DFT results

With r²SCAN, we obtain for Ho2IrPt [P4/mmm] a theoretical density of 14.84 g/cm³, a formation energy ΔE$_{cp}$ relative to the most competing phases of 32 meV per atom and a DOS at E$_F$ of 0.43 per eV per atom.
Calculations on LaIrIn [P-62m] with r²SCAN yield a theoretical density of 10.61 g/cm³, a formation energy ΔE$_{cp}$ relative to the most competing phases of -16 meV per atom, an atomization energy per atom of 5.26 eV/atom and a DOS at E$_F$ of 0.85 per eV per atom.
With r²SCAN, we obtain for B1 CdSe a theoretical density of 6.92 g/cm³, a formation energy ΔE$_{cp}$ relative to the most competing phases of 104 meV per atom, an atomization energy per atom of 2.46 eV/atom and a DOS at E$_F$ of 0.04 per eV per atom. In experiments on CdSe (P63mc), the cohesive energy is 484 kJ/mol, or 2.51 eV per atom (heats of formation). In experiments on CdSe (hexagonal, P63mc), the density is 5.655 g/cm³ (single crystal, 298 K).
With r2SCAN+rVV10, we obtain for GeRu$_2$Mo$_4$Se$_8$ [P$\bar{1}$, No. 2] a theoretical density of 7.17 g/cm³, an atomization energy per atom of 4.68 eV/atom and a DOS at E$_F$ of 0.519 per eV per atom.
With r²SCAN, we obtain for ZrPtGe [Pnma, No. 62] a theoretical density of 11.60 g/cm³, a formation energy ΔE$_{cp}$ relative to the most competing phases of 58 meV per atom, an atomization energy per atom of 6.15 eV/atom and a DOS at E$_F$ of 0.07 per eV per atom.
With r2SCAN+U, we obtain for Ba$_2$CeNiO$_6$ [Fm$\bar{3}$m, No. 225] a theoretical density of 6.81 g/cm³ and a formation energy ΔE$_{cp}$ relative to the most competing phases of 46 meV per atom.
Calculations on BaBe$_2$N$_2$ [I4/mcm, No. 140] with r²SCAN yield a theoretical density of 4.53 g/cm³, a formation energy ΔE$_{cp}$ relative to the most competing phases of -109 meV per atom and an atomization energy per atom of 4.99 eV/atom.
With r2SCAN+rVV10, we obtain for ZnSe [P4/nmm, No. 129] a theoretical density of 5.38 g/cm³, a formation energy ΔE$_{cp}$ relative to the most competing phases of 189 meV per atom and an atomization energy per atom of 2.83 eV/atom. When ZnSe (F-43m) is measured, the density is 5.27 g/cm³ (Irtran 4) and the cohesive energy is 125 kcal/mol.